Calculated properties

| crystal | case | theory | remark | net Ru growth per cycle (200 °C) [atoms/nm²] | net Ru growth per cycle (300 °C) [atoms/nm²] |
|---|---|---|---|---|---|
| Ru-on-Ru(10-11) thermal ALD with a Ru(C6H6)(η⁴-1,3-C6H8) half-cycle followed by the NH3 half-cycle | doses: 10 Pa for 2 s then 100 Pa for 10 s, with 5 s purges, chd: 1,3-cyclohexadiene | a mean-field microkinetic model on r2SCAN+rVV10//rev-vdW-DF2 (worse than guessing on published processes) | this model missed its lab check; the model has no sink for the precursor's carbon, so any that stays limits growth; no growth of Ru, with solid C favoured; that may be false, as this functional puts deposition too far uphill; a gap in growth may be false, as a full layer can jam in the model | 0.00 | 0.00 |